crystal; space group; case; theory; remark; result
orthorhombic Al8P7As; #38; -; MN15; -; "theoretical max. energy gap near EF 3.351 eV; theoretical occupied-unoccupied gap 3.351 eV"
tetragonal Ta8Se3S; #107; -; mBEEF; doubtful: it includes the strain energy of another functional's geometry; enthalpy of formation -0.42 eV per atom
wattersite (CrHg5O6); -; neutral O vacancy (VO) (site 3 of 3), 24-atom supercell, referenced to the pure elements; WC; -; E_f 1.52 eV
B5P2AsSb2; C2; (100) surface, 11.5 Å film; HSE06; -; theoretical band gap 0.84 eV
tetragonal KInTe2(100) surface; #140; slab thickness = 17.1 Å; PBEsol+D3; -; electron affinity χ 4.11 eV
Fe2NiAs; I4/mmm; (100) surface, 7.0 Å film; PBEsol; doubtful; spin polarization around the Fermi energy -22.03 %
orthorhombic ScAg2Zn(001) surface; #63; slab thickness = 9.2 Å; SG4; -; density of states within about 0.2 eV of the Fermi energy 0.762 states/eV per atom
LiYbW2O8; P2/c; Br substituting for O (site 1 of 4), 1 in 32; PBEsol; doubtful; energy of substitution 1.58 eV
hexagonal TiGe2(11-20) surface; #180; slab thickness = 10.6 Å; PBEsol; -; electron work function 4.03 eV
Au4CuGa; -; (010)-oriented film, ~11 Å thick ({001} of the parent tetragonal lattice); r2SCAN; -; theoretical band gap 0.00 eV
monoclinic PdAgCu4Sn2; #6; neutral Cu vacancy (VCu) (site 3 of 4), 32-atom supercell, referenced to the pure elements; HSE06; doubtful: it includes the strain energy of another functional's geometry; E_f 0.45 eV
orthorhombic Mo3ReS4Se4; #25; neutral Se vacancy (VSe) (next to 1 Mo and 2 Re), 24-atom simulation cell; r2SCAN+D3(BJ); doubtful: the average over energy may be far from the value at the Fermi level itself, and can even change the other way; density of states within about 0.4 eV of the Fermi energy 0.153 states/eV per atom
orthorhombic MgCd2ZnTe4; #25; neutral Zn vacancy (VZn), 32-atom supercell, referenced to the pure elements; GAM; doubtful: it includes the strain energy of another functional's geometry; E_f 2.03 eV
orthorhombic RbI3; #62; Cs incorporated on the Rb sublattice (CsRb), 1 in every 8 substituted; optB88-vdW; -; "theoretical max. energy gap near EF 1.775 eV; theoretical occupied-unoccupied gap 1.775 eV"
trigonal SnSi15; #156; neutral Si vacancy (VSi) (site 8 of 15), supercell size: 64 atoms, chemical potential limit: Sn-rich; MS-PBEl; doubtful: it includes the strain energy of another functional's geometry; E_f 3.61 eV
trigonal InAl5N5As; #156; Sn incorporated on the In sublattice (SnIn), 1 in every 4 substituted; r2SCAN; -; energy of substitution 0.59 eV